DFT results

Task: estimate the LAK result for trigonal ordered Ba$_{0.5}$Ca$_{0.5}$ZnPb (P-3m1) (remark: doubtful: it includes the strain energy of another functional's geometry).
Answer: enthalpy of formation -0.43 eV per atom

Task: estimate the MACE-MPA-0 (machine-learned potential) result for LaPt2Cd2 (I4/mmm).
Answer: Hill shear modulus 15.23 GPa, polycrystalline Young's modulus (Hill) 43.03 GPa, elastic stiffness coefficient c$_{11}$ 106.7 GPa, elastic stiffness coefficient c$_{12}$ 72.81 GPa, elastic stiffness coefficient c$_{13}$ 63.47 GPa and elastic stiffness coefficient c$_{33}$ 128.5 GPa

Measurements on AlCuS2 (chalcopyrite, I-42d) find a band gap of 3.5 eV (direct).
Task: estimate the r²SCAN+D3(BJ)-ATM result for hexagonal AlCuS$_2$ (P6$_3$/mmc).
Answer: theoretical smallest valence-to-conduction band gap at the same k-point 1.949 eV

Q: What does EV93 give for hexagonal CuGdO$_2$ (P6$_3$/mmc) (at 4.5 GPa)?
A: The magnetization M is 1.75 μ_B/atom.